When a (100) slab of PtRhTe₄ (space group P2/m, no. 10) (terminated by 2 Te, with PtRh beneath) is calculated with r2SCAN+rVV10, the out-of-plane displacement of outer tellurium atoms (positive away from the slab centre) is 0.01 angstrom. When a (001) slab of mercury hydroxyfluoride (space group P2₁2₁2₁, no. 19) (Hg-terminated, with OHF beneath) is calculated with r2SCAN, the out-of-plane displacement of outer mercury atoms (positive away from the slab centre) is -0.01 angstrom. When a (001) slab of AlTi₂O₅ (space group Cmcm, no. 63) (Ti-terminated, with O beneath) is calculated with r2SCAN, the out-of-plane displacement of outer titanium atoms (positive away from the slab centre) is -0.38 angstrom. We ran r2SCAN+rVV10 on the (001) surface of BaMg2Sb2 (space group I4/mmm) (ending in half a plane of Ba over Sb) and found that its out-of-plane displacement of outer barium atoms (positive away from the slab centre) is -0.75 angstrom. We ran r2SCAN on a (010) slab of ScPtZn₂ (space group Pmmn, no. 59) (terminated by a half-occupied layer of ScPt, with Zn beneath) and found that its out-of-plane displacement of outer scandium atoms (positive away from the slab centre) is -0.32 angstrom and its out-of-plane displacement of outer platinum atoms (positive away from the slab centre) is -0.27 angstrom. When a (103) slab of BaAu₂Se₂ (space group I4₁/amd, no. 141) (terminated by a half-occupied layer of Au, with Se beneath) is calculated with r2SCAN+rVV10, the out-of-plane displacement of outer gold atoms (positive away from the slab centre) is -1.36 angstrom. When a (001) slab of ScNiCuSi₂ (space group I-4m2, no. 119) (terminated by a half-occupied layer of Sc, with Si beneath) is calculated with r2SCAN, the out-of-plane displacement of outer scandium atoms (positive away from the slab centre) is -0.43 angstrom. We ran r2SCAN on a (111) slab of ScPd₂Ga (space group Fm-3m, no. 225) (terminated by a half-occupied layer of Ga, with Pd beneath) and found that its out-of-plane displacement of outer gallium atoms (positive away from the slab centre) is -0.29 angstrom. We ran r2SCAN+rVV10 on a (100) slab of tin diiodide (space group C2/m, no. 12) (terminated by a half-occupied layer of Sn, with I beneath) and found that its out-of-plane displacement of outer tin atoms (positive away from the slab centre) is -0.32 angstrom. When the (001) surface of BaV2(P2O7)2 (space group P-1) (ending in O over PO) is calculated with r2SCAN+U, the out-of-plane displacement of outer oxygen atoms (positive away from the slab centre) is -0.01 angstrom. We ran r2SCAN on a (111) slab of tantalum monohydride (space group Cccm, no. 66) (H-terminated, with 2 Ta beneath) and found that its out-of-plane displacement of outer hydrogen atoms (positive away from the slab centre) is 0.13 angstrom. When a (010) slab of marcasite-type ruthenium diantimonide (space group Pnnm, no. 58) (Sb-terminated, with Ru beneath) is calculated with r2SCAN, the out-of-plane displacement of outer antimony atoms (positive away from the slab centre) is 0.06 angstrom. We ran r2SCAN on a (11-2) slab of La₂Si₃O₉ (space group C2/m, no. 12) (O-terminated, with O and 2 O beneath) and found that its out-of-plane displacement of outer oxygen atoms (positive away from the slab centre) is 0.27 angstrom. We ran r2SCAN on a (10-11) slab of PdAuIn₂ (space group P-3m1, no. 164) (terminated by a half-occupied layer of Pd, with In beneath) and found that its out-of-plane displacement of outer palladium atoms (positive away from the slab centre) is -0.30 angstrom. When the (023) surface of InV2O5 (space group Cmcm) (ending in O over O, O, O, In and V2O) is calculated with r2SCAN, the out-of-plane displacement of outer oxygen atoms (positive away from the slab centre) is -0.06 angstrom. We ran r2SCAN on the (100) surface of TiV2N (space group P4/nmm) (ending in TiV2N over TiV2N) and found that its out-of-plane displacement of outer vanadium atoms (positive away from the slab centre) is -0.03 angstrom, its out-of-plane displacement of outer titanium atoms (positive away from the slab centre) is -0.18 angstrom and its out-of-plane displacement of outer nitrogen atoms (positive away from the slab centre) is -0.10 angstrom. When a (021) slab of K₂TeOF₄ (space group Cmcm, no. 63) (K-terminated, with KOF₂ beneath) is calculated with r2SCAN, the out-of-plane displacement of outer potassium atoms (positive away from the slab centre) is -0.27 angstrom. When a (010) slab of ordered W₀.₅Mo₀.₅ (space group Cmmm, no. 65) (WMo-terminated, with WMo beneath) is calculated with r2SCAN, the out-of-plane displacement of outer tungsten atoms (positive away from the slab centre) is -0.09 angstrom and the out-of-plane displacement of outer molybdenum atoms (positive away from the slab centre) is -0.08 angstrom. When a (11-1) slab of thallous thiocarbonate (space group C2/c, no. 15) (S-terminated, with TlS beneath) is calculated with r2SCAN+rVV10, the out-of-plane displacement of outer sulfur atoms (positive away from the slab centre) is -0.03 angstrom. When the (100) surface of Zr2O(AsO4)2 (space group C2/m) (ending in ZrO3 over O) is calculated with r2SCAN, the out-of-plane displacement of outer zirconium atoms (positive away from the slab centre) is -0.23 angstrom. We ran r2SCAN on the (100) surface of BaRh2Si2 (space group P21/c) (ending in Si over Rh) and found that its out-of-plane displacement of outer silicon atoms (positive away from the slab centre) is 0.00 angstrom. We ran r2SCAN on a (112) slab of CrTaF₆ (space group I4/mmm, no. 139) (terminated by a half-occupied layer of F, with F beneath) and found that its out-of-plane displacement of outer fluorine atoms (positive away from the slab centre) is -0.07 angstrom. We ran r2SCAN on a (101) slab of YFe₂Ge₂ (space group I4/mmm, no. 139) (terminated by a half-occupied layer of Y, with Fe beneath) and found that its out-of-plane displacement of outer yttrium atoms (positive away from the slab centre) is -0.31 angstrom. We ran r2SCAN on the (0001) surface of C40 VSi2 (space group P6422) (ending in VSi2 over VSi2) and found that its out-of-plane displacement of outer vanadium atoms (positive away from the slab centre) is -0.03 angstrom and its out-of-plane displacement of outer silicon atoms (positive away from the slab centre) is 0.05 angstrom. When a (010) slab of CaMgGe₂O₆ (space group C2/c, no. 15) (MgO₂-terminated, with CaO₂ beneath) is calculated with r2SCAN, the out-of-plane displacement of outer oxygen atoms (positive away from the slab centre) is -0.02 angstrom and the out-of-plane displacement of outer magnesium atoms (positive away from the slab centre) is -0.44 angstrom. When a (10-11) slab of Mn5Si3-type Y₅Si₃ (terminated by a half-occupied layer of Y, with Si, Y, YSi, Y, Si and 2 Y beneath) is calculated with r2SCAN, the out-of-plane displacement of outer yttrium atoms (positive away from the slab centre) is -0.33 angstrom. When the (001) surface of Ca2CuO3 (space group Immm) (ending in O over Ca) is calculated with r2SCAN, the out-of-plane displacement of outer oxygen atoms (positive away from the slab centre) is 0.00 angstrom. When a (10-14) slab of RbYO₂ (space group R-3m, no. 166) (O-terminated, with RbY beneath) is calculated with r2SCAN, the out-of-plane displacement of outer oxygen atoms (positive away from the slab centre) is -0.15 angstrom. We ran r2SCAN+rVV10 on a (100) slab of C₂₀H₂₆CoF₈N₄O₁₀ (space group P-1, no. 2) (H-terminated, with H (out of OH), C, CH, a half-occupied layer of H, N, C (out of CH₂), N (out of CN), H, a half-occupied layer of C₄H₄, C (out of CN), 2 H (out of CH₂), a half-occupied layer of H, H, 2 H, O (out of OH), 2 O and F beneath) and found that its out-of-plane displacement of outer hydrogen atoms (positive away from the slab centre) is -3.57 angstrom. When a (100) slab of NdNi₂Sn₂ (space group P4/nmm, no. 129) (NdNi₂Sn₂-terminated, with NdNi₂Sn₂ beneath) is calculated with r2SCAN, the out-of-plane displacement of outer neodymium atoms (positive away from the slab centre) is -0.22 angstrom. We ran r2SCAN on a (110) slab of Sc₄C₃ (space group I-43d, no. 220) (terminated by a half-occupied layer of C, with C and Sc beneath) and found that its out-of-plane displacement of outer carbon atoms (positive away from the slab centre) is -0.44 angstrom. When a (111) slab of TiAu₂Zn (space group Fm-3m, no. 225) (terminated by a half-occupied layer of Zn, with Au beneath) is calculated with r2SCAN, the out-of-plane displacement of outer zinc atoms (positive away from the slab centre) is -0.39 angstrom.